Computed values

crystal	symmetry	experiment	functional	ρ_calc [g/cm^3]	E_compound − E_competing phases [meV per atom]	atomization energy per atom [eV/atom]
K₂PbBe₂F₈	R-3m, #166	density = 4.29 g/cm³ (palmierite type, X-ray diffraction)	r2SCAN+rVV10	4.48	-14	4.76